First-principles data

PBE0-D3(BJ) on r2SCAN+rVV10 geometries run on non-crystalline La2Si2O7, reaction Si-O + H2O → Si-OH + H-O of one molecule with one Si-O bond, one scissile bond (1.61 Å, chosen for a low TS), attacked Si center bound to 4 O, leaving-group O to 1 Si and 2 La at 115° and 144° to the scissile bond (remark: barely checked against measurements; a learned potential made the glass; other bonds change too; probably about 0.2 eV too low, to judge by coupled cluster on molecules; the search is unsure in glasses with a metal; the highest of 2 saddles; the attacked bond doesn't fully break) finished: relative TS energy ΔETS (w.r.t. the gas-phase reactant and guest-free glass) = 0.34 eV
HSE06-D3//r2SCAN+rVV10 run on 1,2,4-triazole adsorbed on amorphous SiO2 with 4.1 F per nm², coverage 0.69 per nm², intact (remark: not checked against measurements; one small patch, and a learned potential made the glass; the surface is metastable, as it has a lower form) finished: adsorbate binding energy Eb (more negative = stronger binding) = -0.62 eV